DFT results

Task: estimate the r2SCAN meta-GGA result for antipolar Pbca-HfO2 with 6.25% of the host cations replaced by dysprosium and 1.56% of the oxygen sites left vacant to compensate (zero pressure, one Hf30Dy2O63 SQS) (remark: not checked against measurements).
Answer: energy relative to the polar Pca21 phase -12.7 meV per formula unit